Simulation summary

At the r2SCAN+rVV10 level, BaYInBr6 (space group P-31c) shows an energy above the convex hull of 73 meV atom⁻¹, a cohesive energy of the solid of 3.91 eV atom⁻¹ and a volumetric mass density of 3.96 g/cm^3.